Relaxed structures from a DFT study of Zr at the Σ13 (510)[001] symmetric tilt grain boundary in fcc Cu

They can include metastable forms and reference structures, such as a clean host or a free molecule. Learned potentials proposed many of the starting structures, and made any amorphous part.

A periodic cell (204 Cu and 1 Zr atoms), relaxed in r2SCAN with the first 36 atoms held:
205
Lattice="10.727 0 0 0 9.1162 0 0 0 24.288" pbc="T T T"
Cu 2.682 0.606 0
Cu 6.257 0.606 0
Cu 9.833 0.606 0
Cu 0.894 4.289 0
Cu 4.47 4.289 0
Cu 8.045 4.289 0
Cu 2.682 6.128 0
Cu 6.257 6.128 0
Cu 9.833 6.128 0
Cu 0.894 7.963 0
Cu 4.47 7.963 0
Cu 8.045 7.963 0
Cu 2.682 2.718 1.156
Cu 6.257 2.718 1.156
Cu 9.833 2.718 1.156
Cu 0.894 0.916 1.518
Cu 4.47 0.916 1.518
Cu 8.045 0.916 1.518
Cu 2.682 8.123 1.769
Cu 6.257 8.123 1.769
Cu 9.833 8.123 1.769
Cu 0.894 6.397 1.901
Cu 4.47 6.397 1.901
Cu 8.045 6.397 1.901
Cu 0.894 6.397 22.387
Cu 4.47 6.397 22.387
Cu 8.045 6.397 22.387
Cu 2.682 8.123 22.519
Cu 6.257 8.123 22.519
Cu 9.833 8.123 22.519
Cu 0.894 0.916 22.77
Cu 4.47 0.916 22.77
Cu 8.045 0.916 22.77
Cu 2.682 2.718 23.132
Cu 6.257 2.718 23.132
Cu 9.833 2.718 23.132
Cu 2.683 4.813 2.226
Cu 6.261 4.812 2.23
Cu 9.836 4.814 2.222
Cu 0.897 3.084 2.729
Cu 4.472 3.085 2.728
Cu 8.051 3.084 2.726
Cu 2.68 1.213 3.138
Cu 6.263 1.216 3.135
Cu 9.84 1.212 3.14
Cu 0.896 8.516 3.47
Cu 4.474 8.512 3.466
Cu 8.056 8.512 3.47
Cu 2.682 6.784 3.789
Cu 6.27 6.784 3.791
Cu 9.844 6.784 3.79
Cu 0.899 5.114 4.091
Cu 4.477 5.116 4.089
Cu 8.062 5.115 4.088
Cu 2.686 3.381 4.423
Cu 6.27 3.381 4.416
Cu 9.844 3.384 4.419
Cu 0.9 1.589 4.801
Cu 4.471 1.583 4.788
Cu 8.063 1.586 4.791
Cu 2.685 8.911 5.179
Cu 6.272 8.918 5.169
Cu 9.846 8.912 5.194
Cu 4.479 7.161 5.542
Cu 0.899 7.162 5.562
Cu 8.074 7.157 5.56
Cu 2.684 5.42 5.883
Cu 6.289 5.415 5.879
Cu 9.854 5.417 5.894
Cu 0.905 3.693 6.2
Cu 4.49 3.677 6.168
Cu 8.062 3.685 6.183
Cu 2.691 1.946 6.514
Cu 6.272 1.941 6.49
Cu 9.848 1.965 6.512
Cu 0.907 0.193 6.895
Cu 4.477 0.195 6.877
Cu 8.064 0.195 6.889
Cu 6.28 7.546 7.229
Cu 2.702 7.523 7.27
Cu 9.849 7.515 7.314
Cu 4.501 5.725 7.582
Cu 8.092 5.724 7.646
Cu 0.904 5.76 7.659
Cu 2.733 3.992 7.954
Cu 6.275 3.97 7.973
Cu 9.833 4.004 8.002
Cu 0.918 2.304 8.295
Cu 4.496 2.299 8.28
Cu 8.043 2.308 8.284
Cu 2.697 0.58 8.615
Cu 6.266 0.59 8.591
Cu 9.848 0.621 8.585
Cu 0.93 7.897 8.947
Cu 4.501 7.896 8.928
Cu 8.05 7.886 8.948
Cu 6.277 6.07 9.206
Cu 2.829 6.045 9.318
Cu 9.8 6.022 9.491
Cu 0.953 4.317 9.678
Cu 4.566 4.307 9.822
Cu 7.97 4.267 9.852
Cu 6.227 2.623 10.209
Cu 2.755 2.704 10.156
Cu 9.817 2.713 10.175
Cu 4.45 0.938 10.344
Cu 8.048 0.96 10.337
Cu 0.928 0.991 10.372
Cu 9.855 8.325 10.508
Cu 2.712 8.191 10.596
Cu 6.276 8.271 10.571
Cu 1.086 6.345 10.877
Cu 4.743 6.417 10.957
Cu 7.801 6.36 10.986
Cu 2.984 4.93 11.711
Cu 9.234 4.482 12.103
Cu 4.46 8.446 12.146
Cu 6.168 1.043 12.166
Cu 2.697 1.109 12.163
Cu 9.826 1.163 12.154
Cu 7.838 2.697 12.163
Cu 4.423 2.921 12.171
Zr 0.934 3.248 12.183
Cu 9.909 6.656 12.184
Cu 0.892 8.445 12.169
Cu 8.067 8.47 12.156
Cu 6.21 4.708 12.309
Cu 1.277 6.166 13.235
Cu 4.382 6.347 13.296
Cu 7.871 6.374 13.368
Cu 2.694 8.188 13.71
Cu 6.22 8.176 13.7
Cu 9.825 8.341 13.809
Cu 4.445 0.915 13.969
Cu 8.003 0.942 13.972
Cu 0.903 0.965 13.961
Cu 6.194 2.643 14.1
Cu 9.79 2.682 14.145
Cu 2.712 2.632 14.203
Cu 7.977 4.255 14.418
Cu 4.449 4.273 14.452
Cu 0.934 4.289 14.672
Cu 9.884 6.012 14.767
Cu 6.166 6.011 14.955
Cu 2.738 6.03 15.068
Cu 0.915 7.835 15.313
Cu 8.014 7.872 15.34
Cu 4.46 7.858 15.361
Cu 2.677 0.541 15.705
Cu 6.239 0.556 15.688
Cu 9.82 0.604 15.729
Cu 0.891 2.279 16.035
Cu 4.48 2.279 16.025
Cu 8.011 2.299 16.011
Cu 6.245 3.969 16.303
Cu 9.799 3.996 16.299
Cu 2.712 3.962 16.369
Cu 8.048 5.714 16.574
Cu 0.868 5.738 16.685
Cu 4.484 5.703 16.709
Cu 6.255 7.5 17.022
Cu 9.825 7.491 16.962
Cu 2.675 7.511 17.052
Cu 0.882 0.161 17.397
Cu 4.468 0.171 17.414
Cu 8.035 0.176 17.398
Cu 2.678 1.921 17.793
Cu 6.256 1.928 17.793
Cu 9.821 1.952 17.788
Cu 0.882 3.679 18.113
Cu 4.48 3.662 18.132
Cu 8.035 3.681 18.101
Cu 2.672 5.406 18.42
Cu 6.277 5.402 18.405
Cu 9.812 5.407 18.395
Cu 4.473 7.147 18.747
Cu 8.05 7.139 18.712
Cu 0.872 7.151 18.744
Cu 2.674 8.898 19.119
Cu 6.262 8.897 19.109
Cu 9.822 8.896 19.091
Cu 0.884 1.573 19.491
Cu 4.467 1.568 19.505
Cu 8.046 1.577 19.497
Cu 2.677 3.37 19.871
Cu 6.261 3.369 19.876
Cu 9.825 3.377 19.872
Cu 0.883 5.108 20.203
Cu 4.47 5.109 20.202
Cu 8.045 5.107 20.204
Cu 2.675 6.776 20.504
Cu 6.262 6.776 20.499
Cu 9.825 6.776 20.5
Cu 0.885 8.51 20.822
Cu 4.471 8.505 20.823
Cu 8.045 8.505 20.815
Cu 9.831 1.205 21.147
Cu 2.676 1.208 21.152
Cu 6.259 1.204 21.152
Cu 0.89 3.078 21.556
Cu 4.468 3.079 21.56
Cu 8.045 3.079 21.564
Cu 2.679 4.809 22.063
Cu 6.255 4.81 22.063
Cu 9.831 4.811 22.069

A periodic cell (204 Cu atoms), relaxed in r2SCAN with the first 36 atoms held:
204
Lattice="10.727 0 0 0 9.1162 0 0 0 24.288" pbc="T T T"
Cu 2.682 0.606 0
Cu 6.257 0.606 0
Cu 9.833 0.606 0
Cu 0.894 4.289 0
Cu 4.47 4.289 0
Cu 8.045 4.289 0
Cu 2.682 6.128 0
Cu 6.257 6.128 0
Cu 9.833 6.128 0
Cu 0.894 7.963 0
Cu 4.47 7.963 0
Cu 8.045 7.963 0
Cu 2.682 2.718 1.156
Cu 6.257 2.718 1.156
Cu 9.833 2.718 1.156
Cu 0.894 0.916 1.518
Cu 4.47 0.916 1.518
Cu 8.045 0.916 1.518
Cu 2.682 8.123 1.769
Cu 6.257 8.123 1.769
Cu 9.833 8.123 1.769
Cu 0.894 6.397 1.901
Cu 4.47 6.397 1.901
Cu 8.045 6.397 1.901
Cu 0.894 6.397 22.387
Cu 4.47 6.397 22.387
Cu 8.045 6.397 22.387
Cu 2.682 8.123 22.519
Cu 6.257 8.123 22.519
Cu 9.833 8.123 22.519
Cu 0.894 0.916 22.77
Cu 4.47 0.916 22.77
Cu 8.045 0.916 22.77
Cu 2.682 2.718 23.132
Cu 6.257 2.718 23.132
Cu 9.833 2.718 23.132
Cu 2.682 4.811 2.245
Cu 6.258 4.811 2.245
Cu 9.833 4.811 2.245
Cu 0.895 3.08 2.746
Cu 4.471 3.08 2.747
Cu 8.046 3.08 2.746
Cu 2.683 1.215 3.154
Cu 6.258 1.215 3.155
Cu 9.834 1.215 3.154
Cu 0.895 8.516 3.488
Cu 4.471 8.516 3.488
Cu 8.046 8.516 3.488
Cu 2.683 6.789 3.809
Cu 6.258 6.789 3.809
Cu 9.834 6.788 3.809
Cu 0.896 5.118 4.112
Cu 4.471 5.118 4.112
Cu 8.047 5.118 4.112
Cu 2.684 3.384 4.45
Cu 9.835 3.384 4.45
Cu 6.259 3.384 4.45
Cu 0.896 1.589 4.828
Cu 4.472 1.589 4.828
Cu 8.048 1.589 4.828
Cu 2.685 8.917 5.214
Cu 6.26 8.917 5.214
Cu 9.836 8.917 5.214
Cu 0.897 7.161 5.593
Cu 4.473 7.161 5.593
Cu 8.049 7.161 5.593
Cu 2.685 5.424 5.924
Cu 6.261 5.424 5.924
Cu 9.837 5.423 5.924
Cu 0.898 3.696 6.223
Cu 4.473 3.696 6.223
Cu 8.049 3.696 6.223
Cu 2.686 1.958 6.554
Cu 6.261 1.958 6.554
Cu 9.837 1.958 6.554
Cu 0.898 0.202 6.933
Cu 4.474 0.202 6.933
Cu 8.05 0.202 6.933
Cu 2.687 7.53 7.319
Cu 6.262 7.53 7.319
Cu 9.838 7.53 7.319
Cu 0.899 5.736 7.697
Cu 4.475 5.736 7.697
Cu 8.05 5.736 7.696
Cu 2.687 4.001 8.034
Cu 6.263 4 8.034
Cu 9.838 4 8.034
Cu 0.9 2.33 8.337
Cu 4.476 2.33 8.337
Cu 8.052 2.33 8.337
Cu 2.688 0.602 8.659
Cu 6.264 0.602 8.659
Cu 9.839 0.602 8.659
Cu 0.901 7.904 8.993
Cu 4.476 7.904 8.992
Cu 8.052 7.904 8.993
Cu 2.688 6.038 9.4
Cu 6.264 6.039 9.399
Cu 9.839 6.038 9.4
Cu 0.901 4.307 9.901
Cu 4.477 4.307 9.901
Cu 8.052 4.307 9.901
Cu 2.689 2.72 10.244
Cu 6.265 2.72 10.244
Cu 9.84 2.719 10.243
Cu 0.902 0.995 10.379
Cu 4.478 0.995 10.379
Cu 8.053 0.995 10.379
Cu 2.69 8.202 10.63
Cu 6.266 8.202 10.63
Cu 9.841 8.202 10.63
Cu 0.9 6.4 10.989
Cu 4.477 6.4 10.99
Cu 8.052 6.399 10.99
Cu 2.69 1.155 12.148
Cu 6.265 1.155 12.148
Cu 9.841 1.155 12.148
Cu 0.903 2.988 12.145
Cu 4.478 2.989 12.145
Cu 8.053 2.988 12.145
Cu 2.688 4.828 12.134
Cu 6.264 4.828 12.142
Cu 9.84 4.828 12.139
Cu 0.903 8.512 12.148
Cu 4.478 8.511 12.149
Cu 8.054 8.512 12.148
Cu 0.904 6.4 13.301
Cu 4.478 6.4 13.301
Cu 8.055 6.4 13.301
Cu 2.691 8.201 13.666
Cu 6.267 8.201 13.666
Cu 9.842 8.202 13.666
Cu 0.903 0.995 13.916
Cu 4.478 0.996 13.916
Cu 8.054 0.995 13.916
Cu 2.691 2.722 14.046
Cu 6.267 2.722 14.046
Cu 9.842 2.721 14.047
Cu 0.904 4.309 14.39
Cu 4.479 4.308 14.39
Cu 8.056 4.308 14.389
Cu 2.69 6.038 14.893
Cu 6.266 6.038 14.892
Cu 9.842 6.038 14.892
Cu 0.902 7.904 15.3
Cu 4.478 7.904 15.3
Cu 8.053 7.904 15.3
Cu 2.689 0.604 15.633
Cu 6.264 0.604 15.633
Cu 9.84 0.604 15.633
Cu 0.901 2.332 15.955
Cu 4.476 2.332 15.955
Cu 8.052 2.332 15.954
Cu 2.689 4 16.258
Cu 6.265 4 16.258
Cu 9.84 4 16.258
Cu 0.9 5.736 16.595
Cu 4.476 5.736 16.595
Cu 8.052 5.736 16.595
Cu 2.688 7.531 16.971
Cu 6.264 7.531 16.971
Cu 9.84 7.531 16.971
Cu 0.899 0.204 17.358
Cu 4.475 0.204 17.358
Cu 8.05 0.204 17.358
Cu 2.686 1.957 17.738
Cu 6.262 1.957 17.738
Cu 9.838 1.957 17.738
Cu 0.898 3.695 18.07
Cu 4.474 3.695 18.07
Cu 8.049 3.695 18.07
Cu 2.686 5.424 18.364
Cu 6.262 5.424 18.364
Cu 9.838 5.424 18.364
Cu 0.898 7.163 18.696
Cu 4.474 7.163 18.696
Cu 8.049 7.163 18.696
Cu 2.685 8.916 19.076
Cu 6.261 8.916 19.076
Cu 9.836 8.916 19.076
Cu 0.896 1.589 19.464
Cu 4.472 1.589 19.464
Cu 8.047 1.589 19.464
Cu 2.684 3.383 19.839
Cu 6.26 3.383 19.839
Cu 9.835 3.383 19.839
Cu 0.895 5.12 20.177
Cu 4.471 5.12 20.177
Cu 8.047 5.119 20.177
Cu 2.684 6.788 20.48
Cu 6.26 6.788 20.48
Cu 9.835 6.788 20.48
Cu 0.895 8.516 20.802
Cu 4.471 8.516 20.802
Cu 8.047 8.516 20.802
Cu 2.683 1.214 21.135
Cu 6.258 1.214 21.134
Cu 9.834 1.214 21.135
Cu 0.894 3.08 21.542
Cu 4.47 3.08 21.541
Cu 8.045 3.08 21.542
Cu 2.681 4.81 22.044
Cu 6.256 4.81 22.044
Cu 9.832 4.81 22.045

A periodic cell (203 Cu and 1 Zr atoms), relaxed in r2SCAN with the first 36 atoms held:
204
Lattice="10.727 0 0 0 9.1162 0 0 0 24.288" pbc="T T T"
Cu 2.682 0.606 0
Cu 6.257 0.606 0
Cu 9.833 0.606 0
Cu 0.894 4.289 0
Cu 4.47 4.289 0
Cu 8.045 4.289 0
Cu 2.682 6.128 0
Cu 6.257 6.128 0
Cu 9.833 6.128 0
Cu 0.894 7.963 0
Cu 4.47 7.963 0
Cu 8.045 7.963 0
Cu 2.682 2.718 1.156
Cu 6.257 2.718 1.156
Cu 9.833 2.718 1.156
Cu 0.894 0.916 1.518
Cu 4.47 0.916 1.518
Cu 8.045 0.916 1.518
Cu 2.682 8.123 1.769
Cu 6.257 8.123 1.769
Cu 9.833 8.123 1.769
Cu 0.894 6.397 1.901
Cu 4.47 6.397 1.901
Cu 8.045 6.397 1.901
Cu 0.894 6.397 22.387
Cu 4.47 6.397 22.387
Cu 8.045 6.397 22.387
Cu 2.682 8.123 22.519
Cu 6.257 8.123 22.519
Cu 9.833 8.123 22.519
Cu 0.894 0.916 22.77
Cu 4.47 0.916 22.77
Cu 8.045 0.916 22.77
Cu 2.682 2.718 23.132
Cu 6.257 2.718 23.132
Cu 9.833 2.718 23.132
Cu 2.681 4.815 2.232
Cu 6.255 4.815 2.24
Cu 9.836 4.815 2.239
Cu 0.898 3.091 2.735
Cu 4.468 3.091 2.735
Cu 8.046 3.092 2.738
Cu 2.684 1.222 3.15
Cu 6.251 1.224 3.144
Cu 9.841 1.225 3.144
Cu 0.907 8.521 3.485
Cu 4.46 8.521 3.485
Cu 8.046 8.523 3.474
Cu 2.683 6.791 3.81
Cu 6.245 6.797 3.804
Cu 9.847 6.798 3.804
Cu 0.908 5.131 4.106
Cu 4.459 5.131 4.106
Cu 8.048 5.133 4.1
Cu 2.684 3.403 4.437
Cu 6.25 3.398 4.432
Cu 9.845 3.397 4.432
Cu 0.906 1.606 4.815
Cu 4.464 1.605 4.817
Cu 8.047 1.597 4.797
Cu 2.686 8.925 5.222
Cu 6.241 8.932 5.185
Cu 9.855 8.933 5.184
Cu 0.933 7.172 5.604
Cu 4.438 7.171 5.604
Cu 8.048 7.19 5.552
Cu 6.236 5.442 5.897
Cu 9.862 5.441 5.897
Cu 2.686 5.432 5.952
Cu 0.905 3.72 6.217
Cu 4.467 3.721 6.218
Cu 8.048 3.692 6.175
Cu 2.687 1.997 6.525
Cu 6.256 1.966 6.52
Cu 9.842 1.967 6.518
Cu 0.913 0.221 6.928
Cu 4.462 0.22 6.932
Cu 8.05 0.222 6.88
Cu 6.232 7.575 7.26
Cu 9.868 7.575 7.258
Cu 2.689 7.532 7.425
Cu 8.05 5.755 7.555
Cu 0.933 5.748 7.743
Cu 4.446 5.751 7.745
Cu 6.288 4.004 7.984
Cu 9.812 4.002 7.982
Cu 2.691 4.029 8.096
Cu 8.051 2.326 8.309
Cu 0.884 2.369 8.318
Cu 4.494 2.368 8.319
Cu 6.268 0.637 8.623
Cu 9.838 0.639 8.619
Cu 2.689 0.712 8.595
Cu 8.055 7.935 8.905
Cu 0.858 7.935 9.057
Cu 4.521 7.934 9.066
Cu 6.366 6.105 9.228
Cu 9.741 6.102 9.226
Cu 8.051 4.327 9.825
Cu 0.69 4.272 9.905
Cu 4.69 4.269 9.914
Zr 2.688 6.016 10.03
Cu 6.382 2.657 10.254
Cu 9.727 2.658 10.251
Cu 2.69 2.887 10.328
Cu 8.056 0.933 10.38
Cu 0.88 1.099 10.389
Cu 4.502 1.098 10.389
Cu 2.687 8.549 10.533
Cu 6.343 8.274 10.594
Cu 9.772 8.278 10.59
Cu 8.056 6.372 10.999
Cu 0.243 6.273 11.178
Cu 5.136 6.27 11.177
Cu 4.446 8.433 12.045
Cu 0.935 8.434 12.052
Cu 6.267 1.108 12.181
Cu 9.845 1.11 12.182
Cu 2.691 1.216 12.182
Cu 8.058 2.892 12.19
Cu 0.842 2.966 12.182
Cu 4.542 2.966 12.183
Cu 8.059 8.469 12.201
Cu 2.693 4.617 12.527
Cu 6.362 4.68 12.535
Cu 9.754 4.682 12.543
Cu 1.039 6.356 13.324
Cu 4.348 6.357 13.326
Cu 8.058 6.367 13.335
Cu 6.21 8.124 13.639
Cu 9.902 8.125 13.645
Cu 2.694 8.196 13.657
Cu 0.908 0.909 13.912
Cu 4.477 0.908 13.909
Cu 8.056 0.926 13.959
Cu 6.265 2.634 14.123
Cu 9.847 2.633 14.124
Cu 2.694 2.626 14.158
Cu 0.909 4.255 14.46
Cu 4.476 4.257 14.461
Cu 8.056 4.255 14.46
Cu 6.237 5.999 14.897
Cu 9.876 5.998 14.899
Cu 2.692 6.006 14.999
Cu 0.921 7.855 15.33
Cu 4.464 7.856 15.33
Cu 8.053 7.862 15.289
Cu 6.258 0.53 15.643
Cu 9.85 0.531 15.645
Cu 2.69 0.538 15.663
Cu 0.897 2.264 15.984
Cu 4.483 2.262 15.983
Cu 8.053 2.269 15.993
Cu 2.69 3.949 16.311
Cu 6.266 3.961 16.294
Cu 9.84 3.961 16.295
Cu 0.891 5.699 16.643
Cu 4.489 5.699 16.644
Cu 8.053 5.708 16.604
Cu 2.691 7.495 17.023
Cu 6.269 7.487 16.984
Cu 9.836 7.487 16.982
Cu 0.897 0.159 17.387
Cu 4.479 0.159 17.387
Cu 8.051 0.153 17.369
Cu 2.687 1.911 17.759
Cu 6.265 1.912 17.752
Cu 9.836 1.912 17.753
Cu 0.895 3.657 18.092
Cu 4.479 3.657 18.091
Cu 8.05 3.664 18.087
Cu 2.688 5.393 18.393
Cu 6.27 5.395 18.388
Cu 9.831 5.395 18.388
Cu 0.892 7.135 18.722
Cu 4.482 7.134 18.723
Cu 8.05 7.133 18.712
Cu 2.686 8.891 19.1
Cu 6.266 8.887 19.09
Cu 9.832 8.887 19.089
Cu 0.894 1.563 19.48
Cu 4.474 1.563 19.479
Cu 8.048 1.563 19.472
Cu 2.685 3.358 19.854
Cu 6.262 3.359 19.851
Cu 9.833 3.359 19.851
Cu 0.894 5.099 20.19
Cu 4.474 5.099 20.189
Cu 8.047 5.099 20.191
Cu 2.684 6.771 20.492
Cu 6.263 6.771 20.492
Cu 9.833 6.771 20.492
Cu 0.893 8.502 20.812
Cu 4.474 8.502 20.812
Cu 8.047 8.502 20.811
Cu 2.683 1.201 21.145
Cu 6.26 1.201 21.141
Cu 9.832 1.2 21.141
Cu 0.893 3.072 21.549
Cu 4.472 3.071 21.549
Cu 8.045 3.07 21.549
Cu 2.681 4.806 22.053
Cu 6.257 4.806 22.053
Cu 9.832 4.806 22.054

A periodic cell (203 Cu and 1 Zr atoms), relaxed in r2SCAN with the first 36 atoms held:
204
Lattice="10.727 0 0 0 9.1162 0 0 0 24.288" pbc="T T T"
Cu 2.682 0.606 0
Cu 6.257 0.606 0
Cu 9.833 0.606 0
Cu 0.894 4.289 0
Cu 4.47 4.289 0
Cu 8.045 4.289 0
Cu 2.682 6.128 0
Cu 6.257 6.128 0
Cu 9.833 6.128 0
Cu 0.894 7.963 0
Cu 4.47 7.963 0
Cu 8.045 7.963 0
Cu 2.682 2.718 1.156
Cu 6.257 2.718 1.156
Cu 9.833 2.718 1.156
Cu 0.894 0.916 1.518
Cu 4.47 0.916 1.518
Cu 8.045 0.916 1.518
Cu 2.682 8.123 1.769
Cu 6.257 8.123 1.769
Cu 9.833 8.123 1.769
Cu 0.894 6.397 1.901
Cu 4.47 6.397 1.901
Cu 8.045 6.397 1.901
Cu 0.894 6.397 22.387
Cu 4.47 6.397 22.387
Cu 8.045 6.397 22.387
Cu 2.682 8.123 22.519
Cu 6.257 8.123 22.519
Cu 9.833 8.123 22.519
Cu 0.894 0.916 22.77
Cu 4.47 0.916 22.77
Cu 8.045 0.916 22.77
Cu 2.682 2.718 23.132
Cu 6.257 2.718 23.132
Cu 9.833 2.718 23.132
Cu 2.682 4.809 2.242
Cu 6.256 4.81 2.237
Cu 9.835 4.81 2.237
Cu 0.897 3.077 2.743
Cu 4.469 3.077 2.744
Cu 8.046 3.079 2.738
Cu 6.251 1.212 3.145
Cu 9.841 1.211 3.144
Cu 2.682 1.212 3.151
Cu 0.897 8.515 3.483
Cu 4.468 8.515 3.482
Cu 8.046 8.517 3.478
Cu 2.684 6.793 3.791
Cu 6.255 6.789 3.797
Cu 9.836 6.788 3.796
Cu 0.895 5.116 4.1
Cu 4.473 5.115 4.101
Cu 8.046 5.116 4.094
Cu 2.683 3.373 4.448
Cu 6.26 3.376 4.435
Cu 9.834 3.376 4.434
Cu 0.901 1.581 4.827
Cu 4.467 1.582 4.827
Cu 8.048 1.577 4.799
Cu 2.685 8.913 5.214
Cu 6.255 8.915 5.199
Cu 9.84 8.914 5.199
Cu 0.899 7.16 5.579
Cu 4.472 7.159 5.581
Cu 8.047 7.165 5.562
Cu 2.685 5.434 5.873
Cu 6.264 5.421 5.895
Cu 9.831 5.422 5.894
Cu 0.882 3.688 6.2
Cu 4.489 3.687 6.201
Cu 8.049 3.681 6.191
Cu 6.277 1.94 6.53
Cu 9.822 1.94 6.531
Cu 2.685 1.945 6.563
Cu 0.9 0.187 6.933
Cu 4.473 0.187 6.934
Cu 8.049 0.193 6.915
Cu 2.687 7.505 7.315
Cu 6.266 7.532 7.289
Cu 9.834 7.534 7.288
Cu 8.05 5.747 7.646
Cu 0.88 5.739 7.666
Cu 4.493 5.74 7.668
Cu 2.687 4.033 7.924
Cu 6.312 3.999 7.994
Cu 9.786 3.998 7.991
Cu 0.866 2.323 8.315
Cu 4.512 2.324 8.317
Cu 8.05 2.299 8.337
Cu 2.69 0.581 8.664
Cu 6.263 0.577 8.652
Cu 9.84 0.578 8.652
Cu 0.902 7.874 8.994
Cu 4.474 7.874 8.996
Cu 8.052 7.928 8.985
Cu 2.686 5.966 9.406
Cu 6.32 6.11 9.352
Cu 9.779 6.109 9.351
Cu 0.674 4.381 9.814
Cu 4.698 4.381 9.821
Cu 8.052 4.301 9.899
Cu 9.819 2.664 10.25
Cu 6.286 2.667 10.253
Zr 2.686 2.884 10.335
Cu 0.862 0.926 10.392
Cu 4.52 0.927 10.394
Cu 8.052 0.952 10.389
Cu 2.689 8.181 10.634
Cu 6.27 8.17 10.657
Cu 9.837 8.17 10.657
Cu 0.914 6.365 11.013
Cu 4.458 6.364 11.015
Cu 8.049 6.389 11.007
Cu 6.319 4.831 12.145
Cu 9.785 4.833 12.13
Cu 2.692 1.077 12.236
Cu 6.275 1.126 12.183
Cu 9.834 1.127 12.183
Cu 8.054 2.954 12.173
Cu 0.904 8.472 12.18
Cu 4.478 8.473 12.179
Cu 8.054 8.495 12.172
Cu 0.79 3.009 12.254
Cu 4.588 3.004 12.25
Cu 2.695 4.847 12.448
Cu 0.857 6.375 13.337
Cu 4.528 6.38 13.34
Cu 8.056 6.386 13.323
Cu 2.692 8.128 13.702
Cu 6.276 8.18 13.696
Cu 9.834 8.179 13.694
Cu 0.89 0.969 13.948
Cu 4.491 0.968 13.95
Cu 8.055 0.957 13.954
Cu 2.691 2.724 14.047
Cu 6.299 2.683 14.12
Cu 9.811 2.682 14.122
Cu 8.056 4.296 14.415
Cu 0.878 4.293 14.456
Cu 4.507 4.294 14.452
Cu 2.691 6.004 14.92
Cu 6.288 6.025 14.939
Cu 9.824 6.025 14.939
Cu 0.897 7.885 15.326
Cu 4.485 7.886 15.328
Cu 8.054 7.881 15.337
Cu 2.689 0.583 15.639
Cu 6.267 0.579 15.666
Cu 9.839 0.577 15.665
Cu 0.902 2.31 15.982
Cu 4.475 2.312 15.982
Cu 8.054 2.308 15.998
Cu 2.69 3.975 16.289
Cu 6.272 3.983 16.296
Cu 9.835 3.983 16.297
Cu 0.902 5.723 16.623
Cu 4.478 5.722 16.622
Cu 8.053 5.718 16.638
Cu 2.689 7.515 16.99
Cu 6.264 7.515 17.002
Cu 9.842 7.515 17.002
Cu 0.903 0.187 17.379
Cu 4.472 0.188 17.38
Cu 8.051 0.188 17.385
Cu 2.688 1.937 17.756
Cu 6.258 1.94 17.765
Cu 9.843 1.94 17.765
Cu 0.899 3.682 18.091
Cu 4.475 3.683 18.091
Cu 8.05 3.679 18.099
Cu 2.688 5.41 18.383
Cu 6.261 5.412 18.39
Cu 9.841 5.412 18.39
Cu 0.901 7.151 18.715
Cu 4.471 7.15 18.715
Cu 8.05 7.152 18.719
Cu 2.686 8.905 19.092
Cu 6.26 8.905 19.093
Cu 9.838 8.905 19.094
Cu 0.9 1.58 19.479
Cu 4.47 1.581 19.48
Cu 8.047 1.578 19.483
Cu 2.684 3.374 19.852
Cu 6.259 3.375 19.858
Cu 9.836 3.375 19.858
Cu 0.897 5.112 20.191
Cu 4.471 5.112 20.192
Cu 8.047 5.112 20.191
Cu 2.684 6.779 20.49
Cu 6.259 6.78 20.491
Cu 9.836 6.781 20.491
Cu 0.897 8.511 20.809
Cu 4.471 8.511 20.809
Cu 8.047 8.51 20.812
Cu 2.683 1.209 21.145
Cu 6.258 1.21 21.143
Cu 9.835 1.209 21.143
Cu 0.895 3.078 21.551
Cu 4.469 3.078 21.551
Cu 8.046 3.079 21.553
Cu 2.681 4.809 22.053
Cu 6.256 4.809 22.055
Cu 9.833 4.81 22.055
